When Zr5Ru4Ni (110) in P4/mmm (t_film = 6.8 Å) is calculated with HSE12s, the D(E) averaged from about 0.2 eV below to about 0.2 eV above EF is 0.566 states/eV per atom.